| Formula | Case | Method | Remark | Decades of uptake selectivity, TiSi2(001) over SiO2, at 150 °C | Decades of uptake selectivity, TiSi2(001) over SiO2, at 250 °C | Decades of uptake selectivity, TiSi2(001) over SiO2, at 350 °C |
|---|---|---|---|---|---|---|
| bare TiSi2(001) (C54 phase) vs OH-terminated amorphous SiO2 (4.1 groups/nm²) | initial uptake of trichloro(cyclopentadienyl)hafnium with no inhibitor, P_prec = 10 Pa | transition-state theory on r2SCAN+rVV10 (no better than guessing on published processes) | this method missed its lab check on sticking probabilities; first steps on ideal surfaces, not a film's selectivity; one patch of a glass that a learned potential made; the slab has a lower form; this approach missed its lab check on selectivity; uptake on SiO2 may be too low; uptake on TiSi2(001) may be too high | 1.2 | 2.2 | 2.8 |